Relaxed structures from a DFT study of Zn on Al's site near the interface of amorphous Al2O3 on amorphous InGaZn4O7

They can include metastable forms and reference structures, such as a clean host or a free molecule. Learned potentials proposed many of the starting structures, and made any amorphous part.

A periodic cell (Al51Ga11In11O155Zn45, net moment 1 μB), relaxed in HSE06:
273
Lattice="11 0 0 0 11 0 0 0 25.5228" pbc="T T T"
Al 3.614 1.425 0.044
O 2.195 0.375 0.109
Zn 3.481 4.423 0.13
Zn 0.551 1.38 0.235
O 5.428 4.092 0.258
O 8.677 7.819 0.312
Al 10.658 4.616 0.369
Zn 2.242 6.997 0.361
Zn 5.178 8.645 0.356
Ga 6.568 0.531 0.58
In 7.652 5.904 0.63
Zn 10.578 7.938 0.582
O 6.844 9.767 0.713
O 3.248 8.842 0.784
Zn 8.595 2.331 1.389
O 6.061 7.194 1.442
O 2.961 5.671 1.485
O 3.996 1.909 1.696
O 10.41 1.595 1.853
O 7.785 4.051 2.043
O 6.849 1.455 2.139
O 0.883 7.65 2.135
O 10.836 4.53 2.161
In 7.748 8.489 2.151
In 5.725 3.293 2.293
Zn 4.486 6.559 2.377
Zn 1.339 5.744 2.616
Zn 2.4 8.931 2.64
O 8.726 6.665 2.682
Zn 10.726 10.941 2.824
Ga 3.067 1.002 3.04
O 9.541 9.418 2.977
O 1.694 10.713 3.058
Zn 0.325 2.829 3.172
O 4.854 4.929 3.35
Zn 10.444 7.713 3.564
O 3.812 7.939 3.642
In 8.938 4.845 3.662
O 6.967 9.619 3.684
O 4.409 0.056 3.843
O 2.182 2.487 3.779
Zn 6.316 0.688 3.877
O 5.527 2.588 4.385
O 1.946 5.485 4.479
Zn 5.298 8.97 4.46
Ga 8.653 10.041 4.624
O 10.204 3.411 4.716
In 3.434 3.885 4.66
O 10.29 0.193 4.814
Zn 5.745 5.758 4.874
O 0.92 8.392 4.87
O 9.96 6.314 5.109
Zn 2.611 7.331 5.089
Zn 1.027 10.337 5.194
O 7.568 5.031 5.294
O 7.68 0.463 5.376
O 6.362 7.398 5.591
Zn 4.26 0.504 5.729
In 0.383 4.843 5.771
O 8.936 8.654 5.806
Zn 9.424 1.586 5.941
Ga 8.136 6.88 5.921
O 4.628 4.671 6.113
O 2.412 0.239 6.218
In 6.444 3.253 6.199
O 5.075 9.771 6.215
In 10.757 7.948 6.606
O 1.81 3.59 6.683
O 3.253 7.743 6.859
Zn 6.631 10.826 6.918
O 5.375 1.479 7.033
Zn 1.512 1.668 7.044
O 8.187 2.487 7.159
Zn 5.332 8.157 7.247
O 0.574 6.174 7.452
O 0.755 9.467 7.517
Zn 2.781 9.604 7.455
O 10.699 1.484 7.613
O 8.726 6.916 7.751
Zn 4.678 5.133 7.996
O 6.246 4.057 8.213
Zn 2.337 6.802 8.248
Ga 1.968 3.845 8.536
O 5.594 6.774 8.55
O 6.763 9.661 8.455
Zn 4.238 1.193 8.581
Zn 9.699 2.872 8.558
Zn 0.033 10.839 8.646
Zn 6.991 2.376 8.805
Zn 7.304 5.646 8.841
O 2.563 2.133 8.904
O 3.843 10.312 8.941
Zn 10.236 5.735 8.955
O 3.11 5.125 9.138
In 8.327 8.525 9.137
O 0.386 4.013 9.418
O 8.781 4.48 9.351
O 9.498 10.139 9.708
O 5.684 1.411 9.939
O 2.384 7.734 9.879
O 8.557 2.049 10.087
Zn 5.7 10.25 10.096
O 10.451 7.132 10.274
O 1.181 10.971 10.25
O 7.533 7.111 10.423
Zn 5.524 7.292 10.406
In 2.853 9.614 10.7
Ga 8.56 0.381 10.84
In 2.154 1.688 10.974
Ga 8.413 3.682 11.105
Ga 1.091 7.264 11.058
Zn 3.472 5.097 11.237
O 4.768 8.853 11.264
Ga 5.407 2.465 11.403
O 6.601 3.889 11.371
Zn 0.386 4.395 11.374
Zn 10.79 9.994 11.382
O 7.16 10.415 11.39
O 3.707 3.173 11.519
Zn 8.983 6.966 11.723
O 3.47 0.31 11.843
O 9.582 4.938 11.84
O 4.947 6.139 11.94
O 1.69 5.759 12.037
O 1.183 8.819 12.029
O 0.735 2.655 12.147
O 9.798 0.434 12.178
O 9.367 8.659 12.651
Zn 6.472 5.308 12.778
O 8.46 2.632 12.902
Zn 4.734 7.832 12.986
Zn 7.709 9.579 13.031
O 5.627 1.626 13.148
Ga 10.194 1.983 13.13
Al 4.116 0.519 13.438
O 7.989 6.242 13.642
Zn 10.996 8.585 13.655
Zn 9.643 5.276 13.782
O 2.987 7.51 13.841
Al 1.964 6.058 13.977
Ga 7.116 2.42 14.123
Zn 1.589 2.688 14.096
Zn 4.323 3.235 14.063
O 6.323 8.297 14.148
O 2.76 4.438 14.179
O 0.176 6.682 14.173
O 3.195 1.648 14.317
O 6.192 4.07 14.328
O 0.212 1.245 14.419
O 10.554 3.738 14.35
O 4.219 9.969 14.359
O 7.193 10.604 14.636
O 1.233 9.584 14.815
Al 2.85 8.878 14.919
Al 7.587 7.327 15.001
Al 5.771 9.738 15.295
Al 0.383 10.968 15.517
O 7.77 1.863 15.783
O 1.738 5.951 15.895
O 9.074 7.844 15.87
Al 8.12 0.16 15.987
Al 5.892 4.752 16.042
O 4.372 5.713 15.98
Al 0.124 6.717 15.996
O 9.729 10.437 15.964
Al 10.773 3.798 16.065
Al 2.944 4.475 16.065
O 1.508 3.24 16.185
O 4.616 3.25 16.154
O 6.923 6.348 16.305
O 10.05 5.417 16.544
O 3.192 8.325 16.547
O 5.31 0.154 16.594
O 6.332 8.866 16.733
O 7.371 4.133 16.931
O 1.015 0.408 17.02
Al 9.776 8.997 16.99
Al 4.873 1.798 17.124
O 0.348 8.155 17.069
O 9.89 2.826 17.159
Al 1.636 1.931 17.383
Al 3.602 6.474 17.423
Al 7.995 2.571 17.508
Al 8.447 5.431 17.454
O 7.715 10.91 17.702
O 3.05 4.735 17.844
Al 1.955 8.582 17.788
O 3.29 1.566 17.927
Al 6.44 7.466 17.855
Al 6.038 10.248 18.031
O 6.174 2.365 18.253
O 5.093 6.471 18.445
O 7.844 6.648 18.644
O 2.503 7.167 18.637
O 9.593 9.457 18.71
O 1.086 2.847 18.782
O 2.385 9.904 18.827
O 8.848 1.818 18.994
Al 10.217 3.024 19.006
O 9.075 4.445 18.954
O 5.857 8.797 19.077
Al 8.786 0.084 19.236
Al 3.306 0.359 19.218
Al 2.428 4.013 19.271
O 5.044 0.149 19.373
Al 5.68 3.177 19.732
O 1.251 5.165 20.014
Al 9.999 8.279 19.989
O 3.869 3.221 20.067
O 6.457 4.747 20.107
Al 8.273 5.471 20.146
O 0.748 8.253 20.099
Al 5.243 6.037 20.16
Al 2.054 6.783 20.304
O 7.516 10.689 20.36
O 9.649 6.634 20.45
Al 5.013 8.813 20.613
Al 1.765 9.627 20.551
O 2.368 0.34 20.742
O 3.631 5.783 20.748
O 10.637 3.057 20.809
O 9.849 0.352 21.023
Al 6.096 0.48 20.979
O 3.21 8.56 21.036
O 5.769 2.189 21.173
O 5.795 7.338 21.27
Al 0.655 4.343 21.417
O 9.031 8.782 21.375
O 5.219 10.136 21.73
Al 10.517 1.697 21.926
Al 4.095 2.78 21.875
Al 8.538 10.433 21.883
O 8.454 5.344 22.034
O 2.253 3.717 22.096
O 1.797 6.66 22.133
Al 9.109 7.082 22.138
O 1.065 9.832 22.305
Al 2.252 0.377 22.535
Al 3.286 5.447 22.556
O 7.148 0.476 22.691
O 3.837 1.224 22.738
O 4.648 4.226 22.845
Al 2.83 8.161 22.802
O 0.985 1.586 22.987
O 9.374 2.422 23.044
O 10.928 4.755 22.98
Al 5.844 7.383 23.14
O 7.679 7.646 23.121
O 4.109 6.978 23.219
O 10.448 7.504 23.234
Al 8.985 4.202 23.311
Al 4.889 10.588 23.426
Al 10.788 9.261 23.471
O 9.239 10.124 23.524
Al 7.838 1.79 23.626
O 7.25 3.436 23.598
O 3.167 9.936 23.567
Al 0.786 6.336 23.674
Al 1.606 3.364 23.818
O 5.684 8.997 24.003
Al 5.904 4.381 24.084
O 2.28 5.169 24.116
O 6.445 6.07 24.259
O 1.836 7.93 24.259
Zn 7.902 9.142 24.579
O 3.003 2.798 24.762
O 5.063 0.552 24.997
O 9.075 4.696 25.091
Al 2.135 9.641 25.116
O 0.452 3.219 25.201
O 0.314 9.616 25.175
O 7.993 1.362 25.306
O 0.321 6.174 25.445

A periodic cell (Al51Ga11In11O155Zn45, net moment 1 μB), relaxed in HSE06:
273
Lattice="11 0 0 0 11 0 0 0 25.5228" pbc="T T T"
Al 3.628 1.419 0.049
O 2.199 0.368 0.119
Zn 3.447 4.392 0.153
Zn 0.589 1.408 0.289
O 5.378 3.961 0.266
Al 10.651 4.617 0.374
Zn 2.227 7 0.356
O 8.674 7.719 0.352
Zn 5.163 8.6 0.373
In 7.563 5.854 0.53
Ga 6.603 0.49 0.558
Zn 10.57 7.916 0.593
O 6.893 9.723 0.662
O 3.221 8.815 0.783
Zn 8.592 2.34 1.386
O 2.942 5.666 1.484
O 6.056 7.172 1.471
O 3.977 1.892 1.708
O 10.409 1.618 1.868
O 7.774 4.093 2.017
O 6.86 1.441 2.11
O 0.87 7.654 2.134
O 10.812 4.544 2.168
In 7.748 8.459 2.163
In 5.713 3.269 2.295
Zn 4.462 6.546 2.391
Zn 1.32 5.758 2.628
Zn 2.376 8.931 2.652
O 8.773 6.763 2.894
O 9.522 9.473 2.949
Zn 10.738 10.964 2.853
Ga 3.053 0.989 3.05
O 1.688 10.712 3.046
Zn 0.324 2.84 3.187
O 4.838 4.913 3.352
Zn 10.424 7.754 3.587
O 3.793 7.933 3.645
In 8.943 4.854 3.662
O 6.943 9.62 3.666
O 4.406 0.046 3.843
O 2.176 2.484 3.791
Zn 6.316 0.676 3.856
O 5.549 2.57 4.373
O 1.928 5.476 4.488
Zn 5.282 8.97 4.455
Ga 8.643 10.042 4.605
O 10.195 3.4 4.719
In 3.421 3.887 4.664
O 10.29 0.191 4.834
Zn 5.742 5.748 4.867
O 0.895 8.371 4.873
Zn 2.592 7.323 5.093
O 9.963 6.265 5.224
O 7.554 5.01 5.28
Zn 0.975 10.304 5.301
O 7.675 0.459 5.365
O 6.36 7.387 5.589
Zn 4.266 0.508 5.721
In 0.38 4.818 5.803
O 8.944 8.641 5.766
Zn 9.427 1.589 5.935
Ga 8.142 6.872 5.899
O 4.63 4.656 6.112
O 2.421 0.24 6.224
In 6.455 3.246 6.187
O 5.066 9.765 6.218
In 10.738 7.903 6.627
O 1.821 3.587 6.698
O 3.254 7.738 6.856
Zn 6.631 10.822 6.906
O 5.38 1.479 7.028
Zn 1.527 1.667 7.056
O 8.194 2.477 7.159
Zn 5.342 8.144 7.234
Zn 2.81 9.603 7.44
O 0.602 6.158 7.497
O 0.745 9.482 7.456
O 10.712 1.487 7.616
O 8.731 6.939 7.75
Zn 4.691 5.124 7.994
O 6.264 4.059 8.204
Zn 2.358 6.8 8.257
O 6.765 9.669 8.45
O 5.6 6.771 8.548
Zn 4.244 1.193 8.576
Zn 9.705 2.869 8.557
Ga 1.976 3.85 8.55
Zn 0.039 10.832 8.635
Zn 6.995 2.372 8.796
Zn 7.319 5.65 8.83
O 2.577 2.138 8.916
O 3.847 10.314 8.94
Zn 10.255 5.731 8.977
In 8.322 8.532 9.137
O 3.13 5.122 9.151
O 8.795 4.484 9.347
O 0.401 3.999 9.443
O 9.508 10.137 9.703
O 5.688 1.415 9.936
O 2.387 7.739 9.884
O 8.562 2.051 10.084
Zn 5.705 10.253 10.088
O 1.184 10.967 10.241
O 10.46 7.136 10.289
O 7.538 7.113 10.424
Zn 5.53 7.292 10.403
In 2.859 9.617 10.697
Ga 8.571 0.384 10.833
In 2.151 1.689 10.974
Ga 8.421 3.685 11.099
Ga 1.1 7.268 11.068
Zn 3.48 5.101 11.238
O 4.775 8.857 11.259
Ga 5.415 2.471 11.397
O 6.609 3.894 11.367
Zn 0.395 4.394 11.393
Zn 10.796 9.991 11.378
O 7.17 10.414 11.378
O 3.716 3.178 11.544
Zn 8.987 6.971 11.726
O 3.468 0.315 11.839
O 9.587 4.937 11.843
O 4.953 6.143 11.942
O 1.697 5.763 12.046
O 1.191 8.825 12.037
O 9.807 0.434 12.173
O 0.74 2.649 12.16
O 9.375 8.664 12.658
Zn 6.483 5.314 12.773
O 8.459 2.626 12.894
Zn 4.738 7.838 12.979
Zn 7.713 9.583 13.022
O 5.628 1.626 13.14
Ga 10.191 1.98 13.132
Al 4.117 0.527 13.431
O 7.998 6.256 13.635
Zn 0.002 8.589 13.66
Zn 9.648 5.286 13.785
O 2.993 7.517 13.838
Zn 4.314 3.248 14.028
Al 1.975 6.064 13.986
Ga 7.112 2.42 14.111
Zn 1.584 2.679 14.103
O 6.329 8.313 14.132
O 2.742 4.434 14.183
O 0.187 6.687 14.192
O 3.196 1.651 14.315
O 6.193 4.071 14.318
O 4.219 9.976 14.348
O 0.197 1.247 14.436
O 10.541 3.738 14.352
O 7.197 10.617 14.625
O 1.234 9.592 14.825
Al 2.853 8.889 14.909
Al 7.584 7.338 14.994
Al 5.774 9.748 15.278
Al 0.377 10.969 15.532
O 7.768 1.869 15.774
O 1.762 5.968 15.917
O 9.049 7.856 15.899
Al 8.119 0.164 15.981
Al 5.891 4.766 16.027
O 4.359 5.703 15.959
Al 0.145 6.721 16.012
O 9.724 10.437 15.978
O 4.608 3.252 16.131
Al 10.764 3.799 16.065
Al 2.952 4.453 16.063
O 1.495 3.239 16.188
O 6.882 6.357 16.265
O 10.061 5.426 16.541
O 3.193 8.332 16.535
O 5.311 0.159 16.579
O 6.325 8.879 16.72
O 7.377 4.154 16.939
O 0.993 0.415 17.041
Al 9.763 9.003 17.016
Al 4.86 1.801 17.096
O 0.34 8.166 17.084
O 9.87 2.855 17.175
Al 1.622 1.938 17.396
Al 3.574 6.465 17.389
Al 7.968 2.575 17.488
Al 8.468 5.436 17.468
O 7.718 10.924 17.702
O 3.052 4.718 17.842
Al 6.412 7.461 17.821
Al 1.963 8.583 17.778
O 3.283 1.561 17.903
Al 6.036 10.245 18.014
O 6.159 2.366 18.224
O 5.065 6.475 18.415
O 7.794 6.638 18.605
O 2.493 7.157 18.617
O 9.615 9.511 18.745
O 1.078 2.858 18.792
O 2.414 9.898 18.816
O 8.796 1.879 19.002
Al 10.198 3.071 19.016
O 9.127 4.539 18.994
O 5.859 8.8 19.067
Al 8.781 0.14 19.229
Al 3.318 0.366 19.2
Al 2.431 4.023 19.282
O 5.056 0.158 19.36
Al 5.679 3.158 19.718
O 1.218 5.177 19.999
Al 10.079 8.396 20.045
O 3.867 3.182 20.052
O 6.446 4.731 20.084
Al 5.222 6.014 20.119
O 0.797 8.24 20.096
Al 8.221 5.535 20.151
Al 2.068 6.766 20.289
O 7.519 10.665 20.352
O 9.416 6.87 20.484
Al 1.832 9.614 20.539
Al 5.058 8.773 20.627
O 2.397 0.339 20.727
O 3.61 5.73 20.703
O 10.626 3.09 20.808
Al 6.072 0.459 20.946
O 9.818 0.448 20.987
O 3.248 8.54 21.033
O 5.78 2.167 21.159
O 5.8 7.275 21.234
Al 0.668 4.347 21.415
O 9.305 8.971 21.558
O 5.25 10.115 21.742
Al 10.523 1.741 21.921
Al 4.092 2.747 21.856
Al 8.52 10.553 21.856
O 8.473 5.358 22.032
O 2.251 3.703 22.074
O 1.804 6.635 22.116
Al 8.988 7.15 22.23
O 1.087 9.832 22.25
Al 2.251 0.374 22.521
Al 3.297 5.418 22.538
O 7.207 0.489 22.701
O 3.842 1.203 22.73
O 4.634 4.177 22.822
Al 2.878 8.125 22.798
O 0.985 1.586 22.968
O 10.951 4.717 22.988
O 7.616 7.823 23.046
O 9.375 2.433 23.051
O 4.132 6.933 23.172
Al 5.908 7.337 23.155
O 10.438 7.437 23.244
Al 8.984 4.214 23.302
Al 10.917 9.149 23.43
O 9.347 10.06 23.448
Al 4.859 10.543 23.442
Al 7.837 1.822 23.639
O 7.237 3.445 23.608
O 3.134 9.937 23.562
Al 0.795 6.292 23.665
Al 1.594 3.358 23.809
O 5.558 8.95 24.035
Al 5.842 4.322 24.101
O 2.291 5.152 24.105
O 1.816 7.932 24.214
O 6.322 5.984 24.315
Zn 7.853 8.975 24.553
O 2.984 2.773 24.754
O 5.076 0.54 24.995
O 9.081 4.689 25.075
O 0.306 9.593 25.147
Al 2.132 9.644 25.122
O 0.458 3.222 25.213
O 8.038 1.328 25.294
O 0.341 6.162 25.444

A periodic cell (Al51Ga11In11O155Zn45, charge +1), relaxed in HSE06:
273
Lattice="11 0 0 0 11 0 0 0 25.5228" pbc="T T T"
Zn 3.726 4.599 0.036
O 5.705 4.621 0.005
Al 3.645 1.507 0.092
O 2.234 0.456 0.155
Zn 0.529 1.38 0.199
Zn 2.244 7.032 0.35
O 8.665 7.784 0.314
Al 10.664 4.622 0.382
Zn 5.166 8.671 0.374
Ga 6.567 0.524 0.61
Zn 10.558 7.926 0.626
In 7.573 5.766 0.759
O 3.241 8.872 0.785
O 6.842 9.767 0.761
O 3.011 5.696 1.443
O 6.022 7.208 1.4
Zn 8.62 2.254 1.456
O 4.083 1.977 1.736
O 10.432 1.557 1.857
O 7.757 3.912 2.132
O 0.902 7.63 2.146
O 6.874 1.375 2.205
O 10.84 4.521 2.17
In 7.75 8.43 2.155
Zn 4.513 6.532 2.396
In 5.767 3.181 2.531
Zn 1.388 5.707 2.583
O 8.531 6.511 2.608
Zn 2.44 8.926 2.665
Zn 10.767 10.89 2.828
Ga 3.089 0.997 3.049
O 9.574 9.339 2.987
O 1.727 10.704 3.044
Zn 0.342 2.809 3.168
O 4.875 4.886 3.376
Zn 10.563 7.734 3.636
In 8.95 4.806 3.691
O 3.838 7.909 3.653
O 7.003 9.543 3.717
O 4.433 0.021 3.81
O 2.202 2.483 3.767
Zn 6.358 0.537 3.897
O 5.48 2.497 4.517
O 1.958 5.482 4.465
Zn 5.313 8.92 4.499
Ga 8.694 9.997 4.638
O 10.231 3.391 4.727
In 3.401 3.875 4.738
O 10.31 0.162 4.805
Zn 5.761 5.745 4.909
O 0.973 8.39 4.914
O 9.968 6.314 5.03
Zn 2.646 7.309 5.108
O 7.583 5.005 5.33
Zn 1.038 10.339 5.287
O 7.708 0.41 5.393
O 6.39 7.386 5.616
Zn 4.332 0.564 5.699
In 0.392 4.85 5.758
O 8.981 8.63 5.832
Zn 9.444 1.558 5.947
Ga 8.164 6.865 5.94
O 4.644 4.672 6.137
O 2.482 0.287 6.191
O 5.061 9.777 6.22
In 6.464 3.245 6.255
O 1.847 3.603 6.662
In 10.79 7.962 6.657
O 3.297 7.733 6.865
Zn 6.648 10.803 6.94
Zn 1.545 1.671 7.048
O 5.431 1.454 7.092
O 8.209 2.46 7.167
Zn 5.395 8.169 7.286
O 0.59 6.171 7.433
O 0.81 9.539 7.443
Zn 2.885 9.623 7.399
O 10.729 1.49 7.596
O 8.766 6.897 7.757
Zn 4.692 5.122 8.023
O 6.249 4.031 8.25
Zn 2.373 6.801 8.243
O 6.76 9.582 8.435
Ga 1.978 3.847 8.529
Zn 4.245 1.19 8.601
Zn 9.707 2.863 8.553
O 5.611 6.752 8.564
Zn 0.06 10.847 8.639
Zn 6.994 2.338 8.819
O 2.571 2.136 8.902
Zn 7.306 5.625 8.873
O 3.864 10.306 8.948
Zn 10.235 5.723 8.95
O 3.112 5.126 9.146
In 8.349 8.501 9.173
O 0.392 4.014 9.398
O 8.787 4.463 9.353
O 9.52 10.134 9.678
O 2.349 7.747 9.858
O 5.69 1.385 9.962
O 8.567 2.033 10.083
Zn 5.693 10.223 10.083
O 1.183 10.971 10.248
O 10.433 7.137 10.256
O 7.534 7.082 10.434
Zn 5.529 7.276 10.416
In 2.848 9.608 10.693
Ga 8.569 0.361 10.818
In 2.151 1.687 10.976
Ga 1.074 7.263 11.047
Ga 8.411 3.666 11.103
Zn 3.46 5.089 11.242
O 4.756 8.836 11.258
O 7.186 10.35 11.332
Ga 5.404 2.457 11.408
O 6.599 3.878 11.368
Zn 0.386 4.385 11.362
Zn 10.797 9.993 11.381
O 3.703 3.166 11.529
Zn 8.98 6.94 11.736
O 3.456 0.303 11.842
O 9.585 4.921 11.834
O 4.936 6.122 11.942
O 1.677 5.759 12.025
O 1.179 8.811 12.027
O 0.721 2.646 12.14
O 9.783 0.415 12.174
O 9.369 8.642 12.642
Zn 6.463 5.292 12.775
O 8.444 2.617 12.897
Zn 4.711 7.816 12.974
Zn 7.711 9.562 13.003
O 5.615 1.611 13.146
Ga 10.178 1.969 13.12
Al 4.099 0.518 13.435
O 7.983 6.222 13.627
Zn 10.989 8.569 13.649
Zn 9.633 5.25 13.776
O 2.973 7.506 13.839
Zn 4.299 3.238 14.046
Al 1.946 6.057 13.97
Ga 7.098 2.406 14.117
Zn 1.568 2.675 14.095
O 6.325 8.289 14.099
O 2.728 4.432 14.174
O 0.157 6.66 14.167
O 3.182 1.647 14.32
O 6.171 4.054 14.327
O 4.204 9.961 14.344
O 0.195 1.226 14.407
O 10.529 3.71 14.353
O 7.184 10.611 14.6
O 1.214 9.57 14.818
Al 2.835 8.876 14.912
Al 7.574 7.314 14.976
Al 5.771 9.72 15.232
Al 0.361 10.956 15.511
O 7.742 1.857 15.785
O 1.729 5.97 15.897
O 9.059 7.825 15.853
Al 8.103 0.154 15.963
Al 5.863 4.743 16.036
O 4.348 5.712 15.958
Al 0.096 6.704 15.988
O 9.707 10.426 15.975
Al 10.743 3.768 16.067
Al 2.921 4.48 16.054
O 1.487 3.24 16.185
O 4.587 3.25 16.158
O 6.914 6.32 16.273
O 10.034 5.392 16.543
O 3.169 8.335 16.55
O 5.278 0.149 16.585
O 6.336 8.848 16.657
O 1.004 0.418 17.001
O 7.32 4.108 16.968
Al 9.738 8.975 16.986
Al 4.846 1.796 17.111
O 0.309 8.144 17.063
O 9.857 2.806 17.169
Al 1.628 1.931 17.376
Al 8.433 5.393 17.447
Al 3.557 6.498 17.386
Al 7.972 2.543 17.519
O 7.678 10.912 17.681
O 3.019 4.753 17.829
Al 6.445 7.445 17.798
Al 1.906 8.587 17.768
O 3.281 1.56 17.953
Al 6.016 10.21 17.961
O 6.126 2.317 18.288
O 5.061 6.498 18.392
O 7.84 6.623 18.614
O 2.455 7.179 18.627
O 9.53 9.43 18.715
O 1.065 2.845 18.775
O 2.256 9.927 18.812
O 8.838 1.782 19.011
Al 10.2 2.992 19.023
O 9.049 4.404 18.968
O 5.938 8.774 18.999
Al 8.73 0.05 19.202
Al 3.226 0.338 19.221
Al 2.395 4.023 19.242
O 4.925 10.917 19.447
Al 5.641 3.231 19.719
O 1.24 5.149 20.047
Al 9.916 8.263 20.014
O 3.837 3.277 20.062
O 6.404 4.817 20.114
Al 8.245 5.453 20.132
Al 5.202 6.151 20.118
O 0.672 8.251 20.117
Al 1.995 6.799 20.288
Al 4.963 9.057 20.448
O 7.501 10.706 20.379
O 9.611 6.609 20.46
Al 1.679 9.643 20.537
O 3.604 5.872 20.741
O 2.294 0.36 20.751
O 10.651 3.008 20.839
O 3.18 8.678 21.002
O 9.883 0.29 21.089
Al 6.141 0.527 21.081
O 5.732 2.219 21.148
O 5.711 7.514 21.173
Al 0.67 4.294 21.441
O 8.892 8.708 21.405
O 5.249 10.166 21.8
Al 4.062 2.845 21.861
Al 8.54 10.403 21.9
Al 10.554 1.65 21.97
O 8.462 5.283 22.036
O 2.275 3.709 22.138
O 1.766 6.724 22.127
Al 9.066 7.024 22.154
O 1.092 9.748 22.342
Al 2.274 0.391 22.542
Al 3.29 5.573 22.53
O 7.192 0.528 22.693
O 3.846 1.274 22.733
O 4.688 4.357 22.748
Al 2.703 8.29 22.758
Al 5.689 7.702 22.945
O 1.011 1.547 23.048
O 10.943 4.767 22.989
O 9.45 2.391 23.122
O 4.057 7.132 23.212
O 7.51 7.364 23.201
Al 9.081 4.18 23.317
O 10.387 7.489 23.257
O 7.312 3.449 23.512
Al 10.793 9.231 23.537
O 9.211 10.053 23.547
Al 4.863 10.681 23.46
O 3.154 10.01 23.602
Al 7.883 1.806 23.657
Al 0.774 6.364 23.677
Al 6.066 4.554 23.804
Al 1.712 3.437 23.89
O 6.691 6.381 23.931
O 5.726 9.117 24.034
O 2.326 5.245 24.097
O 1.77 7.994 24.265
Zn 7.891 9.129 24.641
O 3.163 2.925 24.796
O 5.073 0.62 25.024
O 9.068 4.677 25.113
O 0.529 3.252 25.224
O 0.305 9.69 25.227
Al 2.129 9.712 25.159
O 7.972 1.385 25.337
O 0.33 6.178 25.449
